cleavage of the Si–Ge bond by H3PO4 in water for the SiH2(GeH3)-GeH3 cluster model of SiGe, 3 further explicit waters, etchant at 1 mol/L, direct path with no adduct by ωB97M-V/C-PCM//B3LYP-D4 (remark: this method missed its lab check; the change with temperature is unreliable; ωB97M-V's barriers for Ge and SiGe are far above those from measured etch rates) => log10 of the Eyring rate per bond in s⁻¹ (80 °C, 1 mol/L of etchant) -6.4, log10 of the Eyring rate per bond in s⁻¹ (160 °C, 1 mol/L of etchant) -4.6
Cu substituting for Co at the coincidence interface of Si-terminated CoSi2(111) with Ti(0001), one solute atom per 0.86 nm², matched at 7:12 surface cells, rotated by 10.9°, Ti strained by -2.2% and -2.2% by RPBE (remark: the same calculation in r2SCAN missed its lab check; an idealized interface, with no sites tried inside the Ti; the partner has distorted; the fracture surfaces are metastable; the interface was relaxed in a higher electronic state; the conductor would break within itself first) => Rice-Wang change in the work of separation per solute atom (negative if embrittling) (solute on the CoSi2 fracture surface) -0.51 eV
2H-MoTe2, arsenic on the molybdenum site by r²SCAN+rVV10 (remark: the spin is unsure) => unpaired electrons (charge +1) 2, unpaired electrons (charge 0) 1, unpaired electrons (charge -1) 0.0, unpaired electrons (charge -2) 1, local moment on the As atom (charge +1, in its PAW sphere) 0.01 μB, local moment on the As atom (charge 0, in its PAW sphere) 0.00 μB
gas-phase dissociation n-Si4H10 → SiH3SiH2SiH2SiH2 + H, parent molecule: tetrasilane by ωB97M-V//ωB97X-D3(BJ) (remark: not checked against measurements) => bond dissociation energy at 0 K 3.77 eV
HF adsorbed at the fluorinated (10-10) face of wurtzite ZnO, 11.9 F per square nanometre, coverage 0.75 per nm², intact by r²SCAN+rVV10 (remark: the surface is metastable, as it has a lower form; at best metastable, as a reacted form is lower in r2SCAN+rVV10) => net Bader charge on the adsorbate -0.03 e, vacuum level shift on adsorption -0.11 eV
reaction Si2H6* → 2 SiH3* on Si/Ti-terminated C54-TiSi2(131) (axes a < b < c) by optB88-vdW//rev-vdW-DF2 (remark: the same calculation in rev-vdW-DF2 missed its lab check) => activation barrier from the adsorbed reactant 0.76 eV, energy of the transition state relative to the gas-phase reactant -0.83 eV
reaction FeBr2(CO)⁺(g) → FeBr2⁺(g) + CO(g) by ωB97M-V//ωB97X-D3(BJ) (remark: not checked against measurements) => dissociation energy at 0 K 1.09 eV
substitutional chlorine impurity (Cl_O) in amorphous In-Ga-Zn-O of composition In:Ga:Zn = 3:2:1, mean over sites, Fermi level at the conduction band minimum, against ½Cl2 and ½O2 by DFT (r2SCAN) (remark: a learned potential made the glass; not checked against measurements) => formation energy (charge +1) 1.57 eV
HfO2 on Si(001), Si atom (bonded to 1 Cl at 2.08 Å and 3 Si at 2.35 to 2.40 Å; bonded to the added Cl; 0.7 Å into the Si from the interface) at a Si dangling bond (backed by three Si) with added Cl (charge 0; 0.3 Å into the amorphous HfO2 from the interface) in a stack by PBEsol ΔSCF on HSE06 geometries (remark: atoms' shifts narrowly missed their lab check; one small model of the interface; the frozen core made Si's shifts 12% too large in test molecules) => core-level Si 2p binding-energy shift (relative to the mean line inside the Si without the defect) 0.69 eV, initial-state part of the Si 2p shift (relative to the mean line inside the Si without the defect) 0.61 eV, final-state (screening) part of the Si 2p shift (relative to the mean line inside the Si without the defect) 0.08 eV
wurtzite AlN in P63mc, Be on Al's site next to a vacancy of Al, net spin 0 μB at charge -2 and 1 μB at charge -3 by DD-r²SCAN (remark: the spin is unsure; may be a broken-symmetry spin state; the pair isn't bound at some charges; such values missed their lab check) => relaxation energy (charge -2, from the geometry of charge -3) 0.82 eV, Huang Rhys factor (charge -2, from the geometry of charge -3) 13, effective phonon energy (charge -2, along the -2/-3 configuration coordinate) 55 meV, relaxation energy (charge -3, from the geometry of charge -2) 0.87 eV, Huang Rhys factor (charge -3, from the geometry of charge -2) 13, effective phonon energy (charge -3, along the -2/-3 configuration coordinate) 59 meV
CO adsorbed on β-Si3N4(0001) with 6.0 NH2 and 6.0 NH per nm², coverage 0.67 per nm², intact by RPA+rSE@PBEsol//r²SCAN+rVV10 (remark: not checked against measurements; at best metastable, as a reacted form is lower in r2SCAN+rVV10) => adsorption energy (negative if bound) -0.14 eV
amorphous form of In2O3, In atom (bonded to 5 O; 3.67 Å from the defect) at interstitial H (charge -1; as H on metal; nearest metals In at 1.8 Å, In at 2.0 Å, In at 2.8 Å, In at 3.2 Å and In at 3.3 Å) by HSE06 on r²SCAN geometries (remark: such values missed their lab check, which had only other elements; a learned potential made the glass; usually not the lowest form at this charge) => quadrupole coupling C_Q of ¹¹⁵In 130 MHz